r²SCAN on r²SCAN+rVV10 geometries run on a free-standing (010) film of 6 cation layers cut from polar orthorhombic (Pca21) ZrO2, polar axis c, with 2 NH3 taken up on each face per 27 Å² cell (remark: not checked against measurements; the bare film is only metastable) finished: ΔE_ads per NH₃ vs. the bare slab (exothermic if negative) = -1.168 eV
one-shot HSE06 on r²SCAN+rVV10 orbitals and geometries run on a free-standing (010) film of 6 cation layers cut from polar orthorhombic (Pca21) Hf0.5Zr0.5O2, polar axis c, Hf and Zr in alternate planes, with 1 × (O replaced by NH) on each face per 27 Å² cell (remark: not checked against measurements; the bare film is only metastable) finished: reaction energy ΔE per replacement of O with NH on the pristine film, consuming NH₃ and releasing H₂O (negative if favourable) = 1.099 eV